Calculated properties

With r2SCAN, we obtain for Sc2SbSe in R3m (on the lattice of Sc2SbTe) a resistivity at 300 K of 129.4 μΩ cm.
With PBEsol, we obtain for hexagonal ordered ScTe0.5S0.5 in No. 194 (on the lattice of Y2TeS) (remark: doubtful) a resistivity at 300 K of 59.8 μΩ cm.
With r2SCAN, we obtain for rhombohedral VW2N3 in No. 155 a resistivity at 300 K of 17.9 μΩ cm.
Calculations on CoNi3Si8 in Pm-3m (-2.25% uniaxial strain along [110]) with PBEsol yield a resistivity at 300 K of 8.5 μΩ cm.